crystal  system  functional  remark  intrinsic switching field from the maximum slope of the energy path, forward [MV/cm]  intrinsic switching field from the maximum slope of the energy path, backward [MV/cm]
Zn-Ti co-doped wurtzite Al0.67Sc0.33N with 8.33% Zn and 8.33% Ti on the cation sites  stress-free, one quasi-random Al24Sc16Ti4Zn4N48 cell, uniform polarization reversal through the layered hexagonal structure  DFT (LDA)  the same calculation in r2SCAN+rVV10 missed its lab check; real films switch at far lower fields  3.0  1.5
polar orthorhombic (Pca21) Hf0.5Zr0.5O2 with Ca on 3.12% of the cation sites and W on 3.12% of the cation sites  stress-free, one quasi-random Hf15Zr15CaWO64 cell, uniform polarization reversal through the tetragonal structure  DFT-r2SCAN  the same calculation in r2SCAN+rVV10 missed its lab check; real films switch at far lower fields  11.0  9.5
polar Pca2₁ HfO2 with cation-site fractions of 6.25% La and 6.25% Ta  (001) film at 0% biaxial strain, one quasi-random Hf28La2Ta2O64 cell, uniform polarization reversal with oxygen crossing the cation planes, through Pbcm  DFT-PBEsol  the same calculation in r2SCAN+rVV10 missed its lab check; real films switch at far lower fields  17.9  17.4
polar Pca2₁ ZrO2 with cation-site fractions of 6.25% La and 3.12% Mo  stress-free, one quasi-random Zr29La2MoO64 cell, uniform polarization reversal with the polar and spacer layers swapping roles  r2SCAN+rVV10  this method missed its lab check; real films switch at far lower fields  6.0  6.7
polar Pca2₁ HfO2 with cation-site fractions of 3.12% Si and 3.12% Sn  stress-free, one quasi-random Hf30SiSnO64 cell, uniform polarization reversal through the tetragonal structure  r2SCAN+rVV10  this method missed its lab check; the tetragonal structure is distorted; real films switch at far lower fields  13.9  14.9
AlN (wurtzite, overall cation-site occupancy: Mg 25%, Zr 25%, adjacent basal planes filled with dopants in turn)  stress-free, Al24Mg12Zr12N48 cell, uniform polarization reversal through the layered hexagonal structure  DFT (LDA)  the same calculation in r2SCAN+rVV10 missed its lab check; real films switch at far lower fields  8.6  8.5
Er-doped polar orthorhombic Hf0.5Zr0.5O2 (Pca2₁) with Er on 6.25% of cation sites and charge-compensating vacancies on 1.56% of O sites  (111) film at -2% biaxial strain, one quasi-random Hf15Zr15Er2O63 cell, uniform polarization reversal with the polar and spacer layers swapping roles  DFT (LDA)  the same calculation in r2SCAN+rVV10 missed its lab check; real films switch at far lower fields  8.2  6.4
substoichiometric polar Pca2_1 Hf0.5Zr0.5O2 with uncompensated oxygen vacancies occupying 1.56% of the O sublattice  (001) film at 0% biaxial strain, one quasi-random Hf16Zr16O63 cell, uniform polarization reversal with oxygen crossing the cation planes, through Pbcm  DFT-PBEsol  the same calculation in r2SCAN+rVV10 missed its lab check; real films switch at far lower fields  15.7  15.8
Sr-doped polar orthorhombic HfO2 (Pca2₁) with Sr on 6.25% of cation sites and charge-compensating vacancies on 3.12% of O sites  (001) film at -2% biaxial strain, one quasi-random Hf30Sr2O62 cell, uniform polarization reversal through the tetragonal structure  r2SCAN+rVV10  this method missed its lab check; the tetragonal structure is distorted; real films switch at far lower fields  18.3  8.9
polar Pca2₁ ZrO2 with cation-site fractions of 3.12% Mg and 3.12% W  stress-free, one quasi-random Zr30MgWO64 cell, uniform polarization reversal with the polar and spacer layers swapping roles  DFT-PBEsol  the same calculation in r2SCAN+rVV10 missed its lab check; another path to the same state is lower; real films switch at far lower fields  12.0  12.3
polar orthorhombic (Pca21) Hf0.25Zr0.75O2 with Sc on 6.25% of the cation sites and compensating vacancies on 1.56% of the O sites  stress-free, one quasi-random Zr23Hf7Sc2O63 cell, uniform polarization reversal through the tetragonal structure  DFT (LDA)  the same calculation in r2SCAN+rVV10 missed its lab check; real films switch at far lower fields  9.2  8.7
polar o-phase of Hf0.5Zr0.5O2 (Pca2₁)  (011) film at -2% biaxial strain, one quasi-random Hf16Zr16O64 cell, uniform polarization reversal with oxygen crossing the cation planes, through Pbcm  DFT-PBEsol  the same calculation in r2SCAN+rVV10 missed its lab check; real films switch at far lower fields  19.8  19.6
Sc-doped polar orthorhombic HfO2 (Pca2₁) with Sc on 6.25% of cation sites and charge-compensating vacancies on 1.56% of O sites  (111) film at +2% biaxial strain, one quasi-random Hf30Sc2O63 cell, uniform polarization reversal with oxygen crossing the cation planes, through Pbcm  DFT (LDA)  the same calculation in r2SCAN+rVV10 missed its lab check; real films switch at far lower fields  20.5  20.5
wurtzite-type Al0.67Sc0.33N doped with zinc on 8.33% of the cation sites and oxygen on 8.33% of the anion sites  stress-free, one quasi-random Al28Sc16Zn4N44O4 cell, uniform polarization reversal through the layered hexagonal structure  r2SCAN+rVV10  this method missed its lab check; real films switch at far lower fields  12.3  11.1
Ho-doped polar orthorhombic ZrO2 (Pca2₁) with Ho on 6.25% of cation sites and charge-compensating vacancies on 1.56% of O sites  stress-free, one quasi-random Zr30Ho2O63 cell, uniform polarization reversal through the tetragonal structure  DFT-r2SCAN  the same calculation in r2SCAN+rVV10 missed its lab check; real films switch at far lower fields  7.7  5.8
Si-doped polar orthorhombic Hf0.75Zr0.25O2 (Pca2₁) with Si on 6.25% of cation sites  stress-free, one quasi-random Hf23Zr7Si2O64 cell, uniform polarization reversal through the tetragonal structure  DFT-PBEsol  the same calculation in r2SCAN+rVV10 missed its lab check; the tetragonal structure is distorted; real films switch at far lower fields  31.8  9.3